Calculated properties

Calculations on tetragonal ZnSnAs2 (100) covered by cubic GaAs (100), coincidence cell 3 with r2SCAN+rVV10 with dielectric-dependent hybrid r2SCAN band edges (remark: not checked against measurements) yield a valence band offset Ev(GaAs) − Ev(ZnSnAs2) of -0.19 eV and a conduction band offset Ec(GaAs) − Ec(ZnSnAs2) of 0.54 eV.

Calculations on tetragonal InGaSb2 (001) [zincblende (100)] covered by cubic GaSb (100), coincidence cell 4 with r2SCAN+rVV10 (remark: not checked against measurements) yield a valence band offset Ev(GaSb) − Ev(InGaSb2) of -0.05 eV.

Calculations on tetragonal AlInAs2 (001) [zincblende (100)] covered by tetragonal MgSiAs2 (001), coincidence cell 2 with r2SCAN+rVV10 with HSE06 band edges (remark: not checked against measurements) yield a valence band offset Ev(MgSiAs2) − Ev(AlInAs2) of -0.20 eV and a conduction band offset Ec(MgSiAs2) − Ec(AlInAs2) of 0.16 eV.

With r2SCAN+rVV10 with HSE06 band edges, we obtain for cubic MgAl2O4 (110) covered by tetragonal BaSrTi2O6 (100) [perovskite (110)] a valence band offset Ev(BaSrTi2O6) − Ev(MgAl2O4) of 0.66 eV and a conduction band offset Ec(BaSrTi2O6) − Ec(MgAl2O4) of -3.31 eV.